Computed values

formula	symmetry	method	direct absorption onset at α = 1 μm⁻¹ [eV]	calculated absorption onset relative to the band gap [eV]	direct absorption onset at α = 10 μm⁻¹ [eV]	α$_{dir}$(589 nm) [per μm]	ideal solar cell efficiency η (thickness L = 0.5 μm, direct absorption) [%]
Y$_{2}$MnGe$_{4}$O$_{12}$	Cmme, orthorhombic	r2SCAN+U shifted to the HSE06 gap	4.69	1.32	5.91	0.00	0.1
BaTiO$_{3}$	P6$_{3}$/mmc, hexagonal	r2SCAN shifted to the HSE06 gap	3.73	0.41	4.26	0.00	0.6